Crystal & Space group & Functional & Volume [Å³ per atom] \\
\hline
Rb3Pm2ErO6 & C2/m & r2SCAN & 17.9 \\